Computed values

With optB88-vdW, we obtain for cubic calcium ruthenium trioxide a density of states within about 0.2 eV of the Fermi energy of 0.504 states/eV per atom, a spin polarisation near the Fermi level of 1.87 % and a maximum local spin moment of 1.140 μB.
Calculations on δ′-NbN (space group P63/mmc) (+1.6% biaxial strain in the (0001) plane, other dimensions held) with DFT-PBE yield a density of states within about 0.2 eV of the Fermi energy of 0.222 states/eV per atom, an average Fermi velocity of 4.491 10⁵ m/s, a strain energy of 12.74 meV/atom and an average in-plane stress (σ_xx + σ_yy)/2 (tensile > 0) of 11.69 GPa.
Calculations on NiAs-type titanium(II) sulfide (uniaxially strained by +1.6% along [0001], zero transverse strain) with DFT-PBE yield a density of states within about 0.2 eV of the Fermi energy of 0.532 states/eV per atom.
With DFT (LDA), we obtain for NbBiBr (space group P3m1) a density of states within about 0.2 eV of the Fermi energy of 0.650 states/eV per atom and an average Fermi velocity of 3.845 10⁵ m/s.
Calculations on trigonal CuPd2AuSn2 (space group #164) (at p = 2.5 GPa) with optB88-vdW yield a density of states within about 0.2 eV of the Fermi energy of 0.263 states/eV per atom.
With DFT-r2SCAN, we obtain for Heusler TiCo2Sn (space group Fm-3m) a density of states within about 0.2 eV of the Fermi energy of 0.215 states/eV per atom, an average Fermi velocity of 4.388 10⁵ m/s, a spin polarisation near the Fermi level of 98.87 %, a Hill-averaged shear modulus G_H of 91.35 GPa, a Young's modulus E in the Hill approximation of 232.8 GPa and an elastic stiffness coefficient c11 of 259.7 GPa.
With DFT-PBE, we obtain for rhombohedral Hf2Zr2C3N (space group #166) a density of states within about 0.2 eV of the Fermi energy of 0.171 states/eV per atom.
Calculations on tetragonal Sn2CS2 (space group #139) with PBE+D3(BJ) yield a density of states within about 0.2 eV of the Fermi energy of 0.281 states/eV per atom.
With DFT-r2SCAN, we obtain for C15 MgZn2 (space group Fd-3m) (-1% biaxial strain in the (001) plane) a density of states within about 0.2 eV of the Fermi energy of 0.212 states/eV per atom, a strain energy of 1.896 meV/atom and an average in-plane stress (σ_xx + σ_yy)/2 (tensile > 0) of -1.731 GPa.
With DFT-PBE, we obtain for tetragonal Ba2NbSnO6 (space group #123) ((110) plane strained biaxially by +1.6%) (remark: doubtful) a density of states within about 0.2 eV of the Fermi energy of 0.112 states/eV per atom.
With DFT-PBE, we obtain for a free-standing 2D crystal of VSTe a density of states within about 0.2 eV of the Fermi energy of 0.512 states/eV per atom, a spin polarisation near the Fermi level of -49.57 % and a maximum local spin moment of 0.608 μB.
With DFT (LDA), we obtain for CuGeSSe (space group Pmn21) a density of states within about 0.2 eV of the Fermi energy of 0.400 states/eV per atom.